When FeCa6N5 (#193) is calculated with r²SCAN and HSE06, the total (electronic + ionic) dielectric constant is 13.5.